First-principles data

Compound & Symmetry & System & Method & Remark & Result \\
\hline
aqueous-phase oxidation of GeH2F-SiH3 (a model cluster for SiGe) with H2O2 at the Ge-Si bond & - & explicit solvation by 3 extra waters, 1 molar etchant, oxidation in more than one elementary step & ωB97M-V/SMD//B3LYP-D4 & this method missed its lab check; ωB97M-V's barriers for Ge and SiGe are far above those from measured etch rates & gas-phase electronic component of the free-energy barrier at 25 °C 54.6 kJ/mol; continuum solvation contribution to the Gibbs energy of activation at 25 °C 10.5 kJ/mol; zero-point vibrational energy (ZPVE) contribution to the Gibbs energy of activation at 25 °C -2.6 kJ/mol; ΔH‡_thermal (25 °C, excl. ZPE) 1.0 kJ/mol; entropic contribution (−TΔS‡) to the Gibbs free energy of activation at 25 °C 45.1 kJ/mol \\
hydroxylated monoclinic ZrO2(-111) surface (4.5 bridging OH/nm²) & - & surface Zr atom (bonded to 7 O, and to F of the adsorbate; 1.5 Å below the adsorbate-free surface's top heavy atom) beside intact adsorbed HF, coverage 0.75 × 10¹⁴ cm⁻² & r2SCAN ΔSCF on r2SCAN+rVV10 geometries & its lab check passed, but had no case like this; at best metastable, as a reacted form is lower; less sure for a transition metal in a compound & Zr 3d5/2 binding energy shift relative to the substrate peak 0.38 eV; initial-state Zr 3d5/2 chemical shift referenced to the substrate signal 0.28 eV; relaxation contribution to the Zr 3d5/2 chemical shift with respect to the substrate peak 0.10 eV \\
α-quartz SiO2 & P3221 & Ge on Si's site next to interstitial Cu, charge 0, spin 1/2, about C1 symmetry, nucleus: Cu with 2 O at 1.93 to 1.98 Å and 1 Ge at 2.33 Å, part of the defect and with the most spin & PBEsol on HSE06 geometries & this charge is never the stable one & net spin within the atom's Voronoi cell 0.307 electrons \\
Ni2Al3 & #164 & F_i center, most stable site, F next to 2 Al, host Ni displaced off the lattice sites & DFT (r2SCAN) & - & F vibrational energy ħω (lowest of three modes, frozen host lattice) 13 meV; F LVM energy (middle of 3 modes, fixed host) 42 meV; ħω_max of the three F modes (fixed host) 57 meV \\
tetragonal SrTiO3 & #140 & Os_Ti center, spin magnetic moments of 3 and 2 μB in charge states +1 and 0, respectively & DD-r2SCAN + one-dimensional multiphonon theory with HSE06 coupling & the carrier changes its orbital on the way; depends on the cell's size; may include a distortion of the host itself; other routes probably dominate; such values missed their lab check badly, and real capture can be far faster & σp(T = 300 K) for direct multiphonon capture of a hole at a defect of charge 0 2e-24 cm² \\
clean RuO2(110) & - & ordered monolayer of C6H6O (R-OH → RO* + H*, R = phenyl, H* on a surface anion) & optB88-vdW on rev-vdW-DF2 geometries & not checked against measurements; r2SCAN+rVV10's magnetism here may be an artefact; a small difference, which magnifies errors; at one density or more, without spin, though the layer may be magnetic & differential reaction energy per molecule from 2.55 to 3.40 molecules/nm² (negative = favorable) -1.2 eV; differential reaction energy per molecule from 3.40 to 5.10 molecules/nm² (negative = favorable) -1.3 eV \\
an extra Rh atom in organosilicate glass (SiCOH) with CH2 as a quarter of its bridges & - & charge +1, mean over cells' lowest sites & DFT (r2SCAN) & this method missed its lab check; the glass is a bond-switching model & nearest-neighbor distance of Rh 2.14 Å \\
SiGe (F-43m) with Cd on 6.25% of the Ge sites (1.5×10²¹ cm⁻³) & - & ordered alloy, periodic array of neutral dopants, at the undoped r2SCAN lattice, no spin-orbit coupling & DFT (r2SCAN) & the same calculation in HSE06 missed its lab check & calculated ΔEg on doping (host-like band edges) -0.330 eV \\